Computed values

Task: estimate the DFT-r2SCAN result for BaPa2VN5 (space group Immm).
Answer: density 9.23 g/cm³, energy above competing phases 4 meV/atom and cohesive energy 6.49 eV/atom

Q: What does DFT-HSE06 give for monoclinic hafnium zirconium iodide HfZr2I6 (space group P21/m, No. 11)?
A: The theoretical band gap is 0.75 eV.

Q: What does DFT-HSE06 give for triclinic Be3H4Cl2 (space group P1, No. 1)?
A: The volume is 13.4 Å³/atom.

Task: estimate the PBE+U result for tetragonal thallium nickel manganese chloride Tl2NiMnCl6 (space group P4/mmm, No. 123).
Answer: formation energy -1.25 eV/atom

Q: What does DFT-PBE give for Cs2Ba2Cu3F12 (space group C2/m)?
A: The density is 4.89 g/cm³, the energy above competing phases is 21 meV/atom and the cohesive energy is 4.11 eV/atom.

Q: What does DFT-r2SCAN give for Ta3Ga2 (space group P4/mbm)?
A: The shear modulus is 120 GPa and the Young's modulus is 300 GPa.

Task: estimate the DFT-r2SCAN result for tetragonal lithium copper oxide LiCuO2 (space group P42/mmc, No. 131).
Answer: formation energy -1.21 eV/atom

Q: What does DFT-r2SCAN give for orthorhombic cesium lithium magnesium iodide CsLiMgI4 (space group I222, No. 23)?
A: The density is 3.49 g/cm³, the energy above competing phases is 8 meV/atom and the cohesive energy is 2.73 eV/atom.

Q: What does DFT-r2SCAN give for tetragonal cesium iron arsenide CsFe2As2 (space group I4/mmm, No. 139)?
A: The density is 5.39 g/cm³, the energy above competing phases is -85 meV/atom and the cohesive energy is 3.56 eV/atom.

Task: estimate the DFT-r2SCAN result for VMoBe4 (space group P63mc).
Answer: volume 10.0 Å³/atom

Task: estimate the DFT-r2SCAN result for Nb2CP MAX phase.
Answer: density 6.96 g/cm³, cohesive energy 6.85 eV/atom and states at Fermi level 0.33 per eV per atom
Measurements on Nb2CP (P63/mmc) find a density of 7.09 g/cm³ (theoretical density from lattice parameters).

Task: estimate the r2SCAN+U result for monoclinic sodium iron oxide Na2FeO3 (space group Cc, No. 9).
Answer: density 3.60 g/cm³

Q: What does DFT-r2SCAN give for monoclinic yttrium rhodium silicide Y2Rh3Si5 (space group C2/c, No. 15)?
A: The volume is 16.3 Å³/atom.

Q: What does r2SCAN0 give for cubic NaPF6 (space group Fm-3m, No. 225)?
A: The formation energy is -3.06 eV/atom.

Task: estimate the r2SCAN+U result for MnUTiO6 (space group P312).
Answer: density 6.78 g/cm³ and energy above competing phases 67 meV/atom

Task: estimate the DFT-PBE result for MgPdSn (space group Pnma).
Answer: density 6.86 g/cm³, energy above competing phases -32 meV/atom, cohesive energy 3.32 eV/atom and states at Fermi level 0.25 per eV per atom

Q: What does r2SCAN, from the Fermi surface give for rhombohedral lanthanum titanium oxide LaTiO3 (space group R-3c, No. 167)?
A: The mean plasma frequency is 1.65 eV.

Q: What does DFT-HSE06 give for triclinic potassium manganese palladium fluoride K4MnPd3F12 (space group P-1, No. 2)?
A: The net magnetic moment is 0.15 μB/atom.

Task: estimate the DFT-r2SCAN result for Pd2AgSn (space group Fm-3m).
Answer: bulk modulus 144 GPa

Task: estimate the DFT-r2SCAN result for monoclinic yttrium manganese oxide YMn3O5 (space group P21/m, No. 11).
Answer: density 5.50 g/cm³ and cohesive energy 5.61 eV/atom

Q: What does G₀W₀@r2SCAN, before the exciton give for rhombohedral Cs3BP2 (space group R-3m, No. 166)?
A: The theoretical band gap by G0W0, before the exciton is 3.15 eV.

Task: estimate the DFT-r2SCAN result for YAlO3 (space group Imma).
Answer: net magnetic moment 0.00 μB/atom

Q: What does DFT-r2SCAN give for YbAcBe2Si2 (space group P63/mmc)?
A: The bulk modulus is 74 GPa.

Q: What does DFT-r2SCAN give for tetragonal gallium iridium oxide GaIrO4 (space group I41md, No. 109)?
A: The formation energy is -1.35 eV/atom.

Task: estimate the r2SCAN+rVV10 result for tetragonal indium protactinium fluoride InPaF8 (space group P-4, No. 81).
Answer: energy above competing phases -29 meV/atom

Task: estimate the DFT-r2SCAN result for tetragonal intermetallic ScFe2 (space group I4/mmm, No. 139).
Answer: formation energy 0.02 eV/atom

Task: estimate the r2SCAN0 result for orthorhombic BeSiO3 (space group Pbcm, No. 57).
Answer: formation energy -3.06 eV/atom

Task: estimate the DFT-r2SCAN result for monoclinic La2PtH3O2 (space group C2/m, No. 12).
Answer: density 7.62 g/cm³ and cohesive energy 5.23 eV/atom

Q: What does r2SCAN+D4 give for Li6Mo2I9Br3 (space group P-62m)?
A: The net magnetic moment is 0.00 μB/atom.

Task: estimate the DFT-PBE result for hexagonal tungsten sulfide WS2 (space group P63/mmc, No. 194).
Answer: theoretical least direct gap 1.80 eV
When WS2 (phase not stated) is measured, the smallest direct gap is 1.93 eV (single crystal, 5 K, exciton transition at K point, optical absorption).

Q: What does r2SCAN+rVV10 give for rhombohedral GeAs2Te (space group R-3m, No. 166)?
A: The formation energy is 0.01 eV/atom.

Q: What does DFT-r2SCAN give for tetragonal iron gallium germanide FeGa2Ge (space group P42/mnm, No. 136)?
A: The volume is 15.8 Å³/atom.